First-principles data

Bismuth on the niobium site in B-niobium(V) oxide (C2/c, no. 15) was studied in DD-RSH-CAM, where its distance between Bi and its nearest neighbor O in the +1 charge state equals 2.01 Å, its Bi displacement from the ideal lattice site, charge state +1 equals 0.21 Å, its distance between Bi and its nearest neighbor O in the 0 charge state equals 1.98 Å, its Bi displacement from the ideal lattice site, charge state 0 equals 0.10 Å, its distance between Bi and its nearest neighbor O in the -2 charge state equals 2.11 Å and its Bi displacement from the ideal lattice site, charge state -2 equals 0.11 Å.